Calculated properties

## trigonal lead bismuth selenide Pb₂Bi₂Se₅ in P3̄m1, No. 164, p-type transport
HSE06 + SOC results
Seebeck coefficient at 900 K (doping 1e+18 per cm³): 67 μV/K

## Lu2Zr2O7 in C2/m, holes
HSE06 + SOC results
Seebeck coefficient at 900 K (doping 1e+18 per cm³): 853 μV/K
Seebeck coefficient at 900 K (doping 1e+19 per cm³): 655 μV/K
Seebeck coefficient at 900 K (doping 1e+20 per cm³): 457 μV/K
Seebeck coefficient at 900 K (doping 1e+21 per cm³): 262 μV/K

## cubic Pb2ScTaO6 in Fm-3m, holes
HSE06 + SOC results
Seebeck coefficient at 900 K (doping 1e+18 per cm³): 680 μV/K
Seebeck coefficient at 900 K (doping 1e+19 per cm³): 483 μV/K
Seebeck coefficient at 900 K (doping 1e+20 per cm³): 292 μV/K
Seebeck coefficient at 900 K (doping 1e+21 per cm³): 150 μV/K

## tetragonal Bi₂Sr₅OS in P4/mmm, No. 123, free carriers (electrons)
HSE06 + SOC results
Seebeck coefficient at 900 K (doping 1e+18 per cm³): -534 μV/K
Seebeck coefficient at 900 K (doping 1e+19 per cm³): -356 μV/K
Seebeck coefficient at 900 K (doping 1e+20 per cm³): -181 μV/K
Seebeck coefficient at 900 K (doping 1e+21 per cm³): -89 μV/K

## SnAs4Se7 in P-3m1, holes
r2SCAN + SOC results
remark: The undoped crystal's own electrons and holes change the coefficient by 10 μV/K or more up to 10¹⁸ per cm³ at 300 K, up to 10¹⁹ at 600 K and up to 10²⁰ at 900 K, and the second set's often at heavier doping and lower temperature too. Those values, of which some even have their sign reversed, hang on the gap, and on giving electrons and holes the same relaxation time. r2SCAN usually makes a gap too narrow. HSE06 gives these bands a gap of 0.42 eV
Seebeck coefficient at 900 K (doping 1e+18 per cm³): -50 μV/K
Seebeck coefficient at 900 K (doping 1e+19 per cm³): 17 μV/K

## trigonal Bi₄GeTe₆S in P3̄m1, No. 164, free carriers (electrons)
r2SCAN + SOC results
remark: The undoped crystal's own electrons and holes change the coefficient by 10 μV/K or more up to 10¹⁹ per cm³ at 300 K, up to 10¹⁹ at 600 K and up to 10²⁰ at 900 K, and the second set's often at heavier doping and lower temperature too. Those values hang on the gap, and on giving electrons and holes the same relaxation time. r2SCAN can close a real gap. HSE06 gives these bands a gap of 0.06 eV
Seebeck coefficient at 900 K (doping 1e+18 per cm³): -36 μV/K
Seebeck coefficient at 900 K (doping 1e+19 per cm³): -52 μV/K

## trigonal SiAs₄Te₇ in P3̄m1, No. 164, p-type transport
r2SCAN + SOC results
remark: The undoped crystal's own electrons and holes change the coefficient by 10 μV/K or more up to 10¹⁹ per cm³ at 300 K, up to 10²⁰ at 600 K and up to 10²⁰ at 900 K, and the second set's often at heavier doping and lower temperature too. Those values, of which some even have their sign reversed, hang on the gap, and on giving electrons and holes the same relaxation time. r2SCAN usually makes a gap too narrow. HSE06 gives these bands a gap of 0.17 eV
Seebeck coefficient at 900 K (doping 1e+20 per cm³): 26 μV/K

## rhombohedral Pb₅I₂F₈ in R3m, No. 160, p-type transport
r2SCAN + SOC results
Seebeck coefficient at 900 K (doping 1e+18 per cm³): 620 μV/K
Seebeck coefficient at 900 K (doping 1e+19 per cm³): 423 μV/K
Seebeck coefficient at 900 K (doping 1e+20 per cm³): 234 μV/K
Seebeck coefficient at 900 K (doping 1e+21 per cm³): 115 μV/K